PET-OMAD-S (machine-learned potential) run on trigonal Hg3Pb3S3Se2Te [P31m] finished: atomic volume = 31 Å3/atom